Simulation summary

## gas-phase reaction HF + cyclo[CH2SiH2CH2SiH2] → CH3SiH2CH2SiH2F, second reactant: a molecular model of a carbosilane ring of two Si; surface modeled: a low-k organosilicate
PBE0-D3(BJ)//ωB97X-D3(BJ) results
remark: not checked against measurements
ΔH‡ (298 K, singlet path, vs. separated reactants): 89.2 kJ mol⁻¹

## gas-phase reaction SiCl3OCH(CH2N(CH3)2)(CH3) → CH3N(CH3)CH2CHCH2 + SiCl3OH
ωB97M-V//PBE0-D3(BJ) results
remark: this method missed its lab check on main-group barriers
enthalpy of activation at 298 K for a single step: 229.9 kJ mol⁻¹

## the gas-phase reaction Si(NHiPr)(OMe)3 → SiH(OMe)3 + HN=CMe2
ωB97M-V//PBE0-D3(BJ) results
remark: not checked against measurements
ΔH‡ (298 K), one step: 299.1 kJ mol⁻¹
Δ‡G (one step, 298 K, 1 bar): 306 kJ mol⁻¹
Δ‡G (one step, 500 K, 1 bar): 308 kJ mol⁻¹
Δ‡G (one step, 700 K, 1 bar): 310 kJ mol⁻¹

## gas-phase reaction SiH3(NsBu2) → SiH2 + HNsBu2
ωB97M(2)//PBE0-D3(BJ) results
remark: not checked against measurements
ΔH‡ (298 K), one step: 274.8 kJ mol⁻¹

## gas-phase reaction Si(CH3)2(N(CH3)2)2 + Si(OCH3)(OSiH3)3 → Si(CH3)2(OCH3)(N(CH3)2) + Si(OSiH3)3(N(CH3)2), second reactant: a molecular model of a methoxy group; surface modeled: silica
PW6B95-D3(BJ)//ωB97X-D3(BJ) results
remark: not checked against measurements; part of the path wasn't followed, so the barrier may be higher
ΔH‡ (298 K, singlet path, vs. separated reactants): 59.0 kJ mol⁻¹

## homogeneous gas reaction in which Pt(CH₃)₂(CO)₂ and SiH₂Cl₂ swap ligands to yield Pt(CH₃)Cl(CO)₂ and SiH₂ClCH₃
r²SCAN-D4//ωB97X-D3(BJ) results
remark: not checked against measurements; part of the path wasn't followed, so the barrier may be higher
ΔH‡ (298 K, singlet path, vs. separated reactants): 167.6 kJ mol⁻¹

## the gas-phase reaction TaCl4(OEt) → TaHCl4 + MeCHO
ωB97M(2)//PBE0-D3(BJ) results
remark: not checked against measurements; the saddle lies below the separated products
ΔH‡ (298 K), one step: 180.0 kJ mol⁻¹

## gas-phase reaction Co(MeCp)(CO)2 + NH3 → Co(NH2)(CO)2 + MeCpH
PBE0-D3(BJ) results
remark: not checked against measurements; the saddle lies below the separated products; the products need a change of spin; the barrier from the reactants' complex may be much higher
one-step barrier height in enthalpy at 298 K with respect to the free reactants: 172.6 kJ mol⁻¹
activation entropy ΔS‡ at 298 K and 1 bar, elementary step, referenced to the isolated reactants: -148 J/(mol K)